{"compound": "AuZn(110) on a TiN(100) substrate", "method": "r2SCAN+rVV10", "work of separation [J/m²]": 1.46, "shortest distance across [Å]": 2.31, "contact potential [eV]": 2.12}
{"compound": "P4/mmm FePt(100) on Im-3m Mo(110)", "method": "r2SCAN+rVV10", "work of separation [J/m²]": 4.82, "shortest distance across [Å]": 2.60, "contact potential [eV]": -0.0179}